DFT results

Formula	Symmetry	Method	ΔHf [eV per atom]
LiBa2Ir	R3m	r2SCAN+rVV10	-0.12
BaCu2Ge	Pmmn, no. 59	DFT (r2SCAN)	-0.30